DFT results

compound & symmetry & method & arithmetic mean of the Voigt and Reuss shear moduli [GPa] & VRH-averaged elastic modulus E [GPa] & highest phonon frequency at q = 0 for the cell used in the calculation [1/cm] \\
\hline
LuZrPt2Au2 & Cm & SevenNet-l3i5 (machine-learned potential) & 42.64 & 116.3 & 183.6 \\